With DFT-r2SCAN, we obtain for IrIn8O8 (I4/mmm) a lattice constant a of 7.258 Å and a lattice constant c of 10.26 Å.
With DFT-PBEsol, we obtain for Sn replacing Ni (Sn_{Ni}) in Ni3In (Pm-3m) (1-in-24 replacement) a density of states within about 0.4 eV of the Fermi level of 1.163 states/eV per atom, a spin polarisation near the Fermi level of -1.31 % and a largest spin moment on one atom of 0.027 μB.
With DFT-PBEsol, we obtain for Au replacing Al (Au_{Al}) in chalcopyrite CuAlTe2 (1-in-10 replacement) (remark: doubtful) a substitution energy of 1.3 eV.
Calculations on Sr6AsP3 (Cm) with DFT-PBEsol yield a density of 3.827 g/cm³, a mean distance to the nearest neighbour of 3.066 Å, a lattice constant a of 15.95 Å, a lattice constant b of 5.119 Å, a lattice constant c of 8.866 Å and a β of the conventional cell of 123.8 °.
Calculations on the (100) surface plane of YPdBi2 (P4/nmm) (4.6-Å-thick slab) with DFT-PBEsol yield a surface energy of 0.8 J/m2.
With DFT-PBEsol, we obtain for SrCaAg3 (Cmcm) a density of states within about 0.2 eV of the Fermi level of 0.467 states/eV per atom, a shear modulus (Hill average) of 17.59 GPa, a Young's modulus (Hill average) of 46.32 GPa, a Poisson's ratio (Hill average) of 0.317, a longitudinal speed of sound in a polycrystal of 3.355 km/s and a transverse speed of sound in a polycrystal of 1.737 km/s.
With DFT-PBEsol, we obtain for In substituting for Ge (9-fold site) in LaNi6Ge4 (P-6m2) (1 in 12) a density of states within about 0.4 eV of the Fermi level of 0.594 states/eV per atom.
Calculations on the (100) surface plane of CaTi2WO8 (C2/m) (10.5-Å-thick slab) with DFT (LDA) yield an ionization energy of 7.1 eV.